Simulation summary

CClLu (space group C2/m) by r2SCAN+rVV10 => V/N 18.4 Å3/atom
LiYPdSb (space group F-43m) by DFT-r2SCAN => V/N 19.2 Å3/atom